Simulation summary

PET-MAD-S 1.6 (machine-learned potential) run on Ir2Si (Pnma, orthorhombic), (100) surface plane, film thickness 13.1 Å finished: E_surf = 2.52 J m-2
DFT-PBEsol run on La3AuGa3Ge2 (P-62m), (10-10) surface, 18.9 Å film finished: E_surf = 0.93 J m-2